{"compound": "PbFe2Mn4Si", "space_group": "P-4m2, tetragonal", "method": "PBEsol+DMFT", "largest local d moment surviving at long times in the paramagnet [μ_B]": 2.991, "largest equal-time local magnetic moment of any d shell [μ_B]": 3.264}
{"compound": "NiO", "space_group": "I4/m, tetragonal", "system": "using the ZnO cell parameters", "method": "PBEsol+DMFT", "largest local d moment surviving at long times in the paramagnet [μ_B]": 1.913, "largest equal-time local magnetic moment of any d shell [μ_B]": 1.938}
{"compound": "RhW", "space_group": "Amm2, orthorhombic", "system": "using the CrRh cell parameters", "method": "PBEsol+DMFT", "largest local d moment surviving at long times in the paramagnet [μ_B]": 0.040, "largest equal-time local magnetic moment of any d shell [μ_B]": 1.260, "quasiparticle mass enhancement factor m*/m_b": 1.031}
{"compound": "PdB", "space_group": "I41/amd", "method": "PBEsol+DMFT", "largest local d moment surviving at long times in the paramagnet [μ_B]": 0.000, "largest equal-time local magnetic moment of any d shell [μ_B]": 0.850, "quasiparticle mass enhancement factor m*/m_b": 1.033}
{"compound": "FeOF", "space_group": "P4_12_12, tetragonal", "method": "PBEsol+DMFT", "remark": "not the ground state", "largest local d moment surviving at long times in the paramagnet [μ_B]": 4.742, "largest equal-time local magnetic moment of any d shell [μ_B]": 4.766}
{"compound": "Ni3TiSi2", "space_group": "P-6m2, hexagonal", "system": "using the VNi3Si2 cell parameters", "method": "PBEsol+DMFT", "largest local d moment surviving at long times in the paramagnet [μ_B]": 0.240, "largest equal-time local magnetic moment of any d shell [μ_B]": 1.650, "quasiparticle mass enhancement factor m*/m_b": 1.271}
{"compound": "PdPtCo2", "space_group": "P4/mmm, tetragonal", "system": "-1% axial strain in the [001] direction", "method": "PBEsol+DMFT", "largest local d moment surviving at long times in the paramagnet [μ_B]": 1.797, "largest equal-time local magnetic moment of any d shell [μ_B]": 1.944}
{"compound": "GaFe2La", "space_group": "P6_3/mmc, hexagonal", "system": "using the LaFe2Si cell parameters", "method": "PBEsol+DMFT", "largest local d moment surviving at long times in the paramagnet [μ_B]": 1.362, "largest equal-time local magnetic moment of any d shell [μ_B]": 2.139, "quasiparticle mass enhancement factor m*/m_b": 3.147}
{"compound": "Au3Pd5Co2Fe2", "space_group": "Cm, monoclinic", "method": "PBEsol+DMFT", "largest local d moment surviving at long times in the paramagnet [μ_B]": 2.868, "largest equal-time local magnetic moment of any d shell [μ_B]": 2.982}
{"compound": "Ti2Rh2Co2ZnAl", "space_group": "Pmmm", "method": "PBEsol+DMFT", "largest local d moment surviving at long times in the paramagnet [μ_B]": 0.304, "largest equal-time local magnetic moment of any d shell [μ_B]": 1.577, "quasiparticle mass enhancement factor m*/m_b": 1.446}
{"compound": "TiTa2Si3C6", "space_group": "P3m1, trigonal", "system": "under biaxial strain of +1% in the (11-20) plane", "method": "PBEsol+DMFT", "largest local d moment surviving at long times in the paramagnet [μ_B]": 0.077, "largest equal-time local magnetic moment of any d shell [μ_B]": 1.464, "quasiparticle mass enhancement factor m*/m_b": 1.023}
{"compound": "Cu2Ag2O3", "space_group": "I4_1/amd, tetragonal", "method": "PBEsol+DMFT", "largest local d moment surviving at long times in the paramagnet [μ_B]": 0.827, "largest equal-time local magnetic moment of any d shell [μ_B]": 0.938}
{"compound": "Hf3RuC2N2", "space_group": "R-3m", "system": "on the lattice of Hf3TaC2N2", "method": "PBEsol+DMFT", "largest local d moment surviving at long times in the paramagnet [μ_B]": 0.187, "largest equal-time local magnetic moment of any d shell [μ_B]": 1.489, "quasiparticle mass enhancement factor m*/m_b": 1.149}
{"compound": "Ni2PtRh2Fe3", "space_group": "Cm, monoclinic", "method": "PBEsol+DMFT", "largest local d moment surviving at long times in the paramagnet [μ_B]": 2.561, "largest equal-time local magnetic moment of any d shell [μ_B]": 2.798}
{"compound": "FeIr3", "space_group": "P63/mmc", "system": "on the lattice of MoIr3", "method": "PBEsol+DMFT", "largest local d moment surviving at long times in the paramagnet [μ_B]": 1.707, "largest equal-time local magnetic moment of any d shell [μ_B]": 2.401, "quasiparticle mass enhancement factor m*/m_b": 2.066}
{"compound": "Ru8Ge", "space_group": "I4/mmm, tetragonal", "method": "PBEsol+DMFT", "largest local d moment surviving at long times in the paramagnet [μ_B]": 0.116, "largest equal-time local magnetic moment of any d shell [μ_B]": 1.586, "quasiparticle mass enhancement factor m*/m_b": 1.209}